## rhombohedral SnHg2Cl6 (R-3)
r2SCAN+rVV10 results
net magnetization: 0.00 μ_B/atom

## cubic TcSi (Pm-3m)
r²SCAN results
net magnetization: 0.00 μ_B/atom

## tetragonal AgCsCl2 (P4/nmm)
r²SCAN results
net magnetization: 0.00 μ_B/atom

## KBaPt6Ge2 (I4mm)
r²SCAN results
net magnetization: 0.00 μ_B/atom

## tetragonal BiLiSb2 (P4/mmm)
r2SCAN+rVV10 results
net magnetization: 0.00 μ_B/atom

## rhombohedral Ti3Sc2Ca3O12 (R3)
r²SCAN results
net magnetization: 0.00 μ_B/atom

## tetragonal Ga2Pt2Ca (I4/mmm)
GGA-PBE results
net magnetization: 0.00 μ_B/atom

## orthorhombic Bi2Na5H (Amm2)
r²SCAN results
net magnetization: 0.00 μ_B/atom

## rhombohedral CdSrGe2O6 (R3)
r²SCAN results
net magnetization: 0.00 μ_B/atom

## 3C-aluminium nitride
r²SCAN results
net magnetization: 0.00 μ_B/atom

## orthorhombic thallium indium selenide (Pmmn)
r2SCAN+rVV10 results
net magnetization: 0.00 μ_B/atom

## hexagonal Tl17O7Br3 (P6_3/mmc)
r2SCAN+rVV10 results
net magnetization: 0.00 μ_B/atom